Calculated properties

parallel bilayer of Bi2Se3 with its upper layer shifted 5/6 of the cell's long diagonal from AbCaB BcAbC stacking, sites lettered from the bottom, anions in capitals, AbCaB CaBcA is at 1/3
functional: r2SCAN+rVV10
remark: not checked against measurements
energy relative to AbCaB CaBcA stacking: 78.63 meV per unit cell
interlayer spacing between the facing atomic planes: 3.396 Å

amorphous In-Ga-Zn-O (In:Ga:Zn = 3:1:2), O atom (neighbours Zn at 1.90 Å (which has 4 O), In at 2.05 Å (5 O), In at 2.08 Å (6 O)), defect-free quenched configuration #7, spectral broadening 1 eV, measured ZnO peak used as the energy calibration standard
functional: r2SCAN with half a core hole
remark: not checked against measurements; a learned potential made the glass
peak cross-section of the O K-edge absorption (1st of 2 peaks): 0.95 Mb
peak cross-section of the O K-edge absorption (2nd of 2 peaks): 0.49 Mb

Zr(NMe2)4 adsorbed on GaN(0001), with NH2 on three in four of the top Ga atoms and NH3 on the rest, coverage 0.95 per nm², intact
functional: r2SCAN+rVV10
remark: the slab has an unscreened polarization field
shortest nonbonded distance from adsorbate Zr to surface H: 3.18 Å
largest change in Zr-N bond length on adsorption: 0.034 Å
largest change in C-H bond length on adsorption: 0.011 Å

perovskite SrHfO3 with 1 In for Hf and 1 Ta for Hf in 8 formula units, lowest arrangement found, stress-free, space group P-1, pseudocubic axes a ≤ b ≤ c
functional: r2SCAN+rVV10
remark: not checked against measurements
lattice constant a: 4.064 Å
lattice constant b: 4.070 Å
lattice constant c: 4.080 Å
volume per formula unit: 67.47 Å³
mean bond angle at the anions that join octahedra: 157.6 degrees
largest deviation of a cell angle from 90°: 0.2 degrees

a Ga vacancy near the interface of HfO2 on GaN(0001), 0.9 Å into the GaN from interface 1, the Ga face, (0001), of GaN against HfO2, at a site bonded to 3 N + 1 O
functional: r²SCAN
remark: one site in one model; a metastable level in HSE06; the same calculation in HSE06 missed its lab check
transition level above valence band of GaN (-1/-2): 1.15 eV

4H-SiC, O_C–Ti_Si center, 4H polytype, charge -1, Cs symmetry, atom: the defect's O, with 2 Si and 1 Ti as neighbours
functional: r²SCAN
single-atom (Einstein) wavenumber (stiffest axis, with all other atoms held): 763 cm-1
single-atom (Einstein) wavenumber (middle axis, with all other atoms held): 564 cm-1
single-atom (Einstein) wavenumber (softest axis, with all other atoms held): 324 cm-1

parallel bilayer of WSi2N4 in AbBcBbA AbBcBbA stacking, under +2% biaxial strain, stacking listed bottom to top, anions in uppercase
functional: optB86b-vdW
remark: not checked against measurements
energy relative to AbBcBbA BcCaCcB stacking: 66.95 meV per unit cell
interlayer spacing between the facing atomic planes: 3.500 Å

ferroelectric orthorhombic HfO2, Al_Hf–La_Hf center, most stable geometry for each charge state
functional: DD-r2SCAN
remark: not checked against measurements
relaxation volume (charge -2, Fermi level at the valence band top): 10.0 Å³
relaxation volume (charge -2, Fermi level at the conduction band bottom): 6.4 Å³
slope of the formation energy with tensile biaxial strain in the (001) plane (charge -2, Fermi level at the valence band top): -178 meV/%
slope of the formation energy with tensile strain under uniaxial stress along [100] (charge -2, Fermi level at the valence band top): -9 meV/%

amorphous InGaO_x (In/Ga = 1/5), O atom (bonded to 3 Ga; 3.16 Å from the defect) at interstitial H (charge -1; as a hydroxyl; nearest metals Ga at 2.6 Å, In at 2.7 Å, Ga at 2.8 Å, Ga at 2.9 Å and Ga at 3.2 Å)
functional: r²SCAN
remark: such values missed their lab check; a learned potential made the glass; metals trap two of the electrons, and in HSE06 such forms are almost never as stable as charge +1; includes a lasting rearrangement of the glass
quadrupole coupling C_Q of ¹⁷O: 5.52 MHz
field-gradient asymmetry η: 0.24

monoclinic ZrO2, As_O, O site, CN = 3 (Zr), d_avg = 2.09 Å, M = 1 μB (q = +2), 0 μB (q = +1)
functional: r²SCAN
remark: it has rearranged away from the named sites; one charge is never the lowest (negative U); such energies were too low in their lab check
vertical emission energy if radiative (electron capture at charge +2): 1.27 eV
vertical photoionization energy (electron release from charge +1): 3.06 eV

anatase TiO2 in I41/amd, N on O's site next to N on O's site, charge +1, spin 1/2, about Cs symmetry, nucleus: O with 3 Ti at 1.84 to 1.95 Å, 2.63 Å from the atom with the most spin
functional: PBEsol on HSE06 geometries
remark: this charge is never the stable one
isotropic ¹⁷O hyperfine coupling a: 0.27 MHz
axial ¹⁷O hyperfine coupling b (A∥ = a + 2b): -1.20 MHz
quadrupole coupling eQVzz/h of ¹⁷O: -0.78 MHz
net spin on the atom (in its Voronoi cell): 0.008 electrons

gaseous Ni(CH3CH2O)Cl
functional: ωB97M-V//ωB97X-D3(BJ)
ground-state spin multiplicity: 3

F-terminated m-ZrO2(-111) (18.0 F nm⁻²), reaction Zr(NH2)* + 3 F* → Zr vacancy + ZrF3(NH2)(g) at a top Zr atom (originally bonded to 6 F; already out on the surface, 6.4 Å from its lattice site), 1.33 nm² cell of a rebuilt version of the surface
functional: HSE06-D3(BJ)//r2SCAN+rVV10
remark: not checked against measurements; includes a rearrangement of the surface; the surface has many rebuilt forms, and lower ones may exist; the surface is metastable, as it has a lower form
desorption energy of the etch product: 2.72 eV

amorphous In-Ga-Zn oxide (In:Ga:Zn = 4:2:3), O atom (neighbours Ga at 1.89 Å (which has 4 O), Zn at 1.97 Å (4 O), In at 2.13 Å (5 O), In at 2.21 Å (5 O); 2.91 Å from the defect) at an O vacancy (charge +2; the missing O was bonded to 1 In, 1 Ga and 2 Zn; nearest metals Zn at 2.1 Å, In at 2.5 Å, Ga at 2.6 Å, Zn at 2.7 Å and Zn at 3.5 Å)
functional: LAK with a full core hole on r2SCAN geometries
remark: such values missed their lab check; a learned potential made the glass; includes a lasting rearrangement of the glass
shift of the onset of the O K-edge absorption (relative to the same atom without the defect): 0.95 eV
shift of the centroid of the O K-edge absorption (relative to the same atom without the defect): 0.18 eV

amorphous In-Ga oxide (In:Ga = 2:1), In atom (with a share of the trapped electrons; neighbours O at 2.15, 2.16, 2.21, 2.29 and 2.50 Å; nearest metal In at 3.01 Å; 2.0 Å from the defect) at an O vacancy (charge 0; the missing O was bonded to 3 In and 1 Ga; nearest metals In at 2.0 Å, In at 2.1 Å, In at 2.1 Å, Ga at 2.3 Å and Ga at 4.0 Å)
functional: r²SCAN
remark: a learned potential made the glass; it may ionize in a larger cell
gain of s electrons in the atom's sphere (relative to the same atom without the defect): 0.10

NbB2 in P6/mmm, no. 191, Mo_Nb
functional: r²SCAN
Bader charge of Mo: 0.96 e
magnetic moment of Mo: 0 μB
relaxation volume: -1.5 Å³
shortest Mo-B distance: 2.42 Å
shortest Mo-Nb distance: 3.10 Å